Q: What does HSE give for the complex formed by Sc on the Si site and vanadium on the Si site in 4H-silicon carbide (space group P63mc) (lowest-energy configuration for each charge state) (remark: not checked against measurements)?
A: The P_min (q = 0), lowest principal value of the elastic dipole tensor Pij (P > 0 for expansion) is 10.1 eV, the middle principal value of the elastic dipole tensor Pij at q = 0 (positive = expands the crystal) is 18.6 eV and the maximum eigenvalue of the elastic dipole tensor Pij for q = 0 (positive = expansive) is 20.5 eV.

Q: What does DD-r2SCAN give for the complex formed by La on the Hf site and Mg on the Hf site in ferroelectric orthorhombic hafnia (lowest-energy configuration for each charge state) (remark: not checked against measurements)?
A: The lowest principal value of the force dipole tensor at defect charge q = -1, Fermi level at the top of the valence band (positive when it dilates the crystal) is 9.8 eV, the intermediate principal value of the force dipole tensor (elastic dipole, positive for dilation of the crystal) in the -1 charge state, EF at the valence band top is 18.6 eV and the highest elastic dipole principal value for the defect with charge -1, Fermi level at the top of the valence band (expansion positive) is 22.6 eV.